DFT results

tetragonal TiBaO3 [P4mm], tetragonal perovskite, uniaxial tension along [111], other stresses relaxed / DFT-r2SCAN (remark: this method missed its lab check; in r2SCAN the structure is unstable, or nearly so, even before it's strained; the structure may change to another form before the highest stress; earlier instabilities weren't tested) / ideal tensile strength (first maximum of the true stress) 12.8 GPa
Fe on Si's site near the interface of pseudomorphic Si0.75Ge0.25 on Si(001), 2.1 Å into the Si0.75Ge0.25 from interface 1, site bonded to 4 Si / TASK (remark: one site in one model; one charge is only metastable) / -1/-2 CTL relative to the Si0.75Ge0.25 VBM 0.98 eV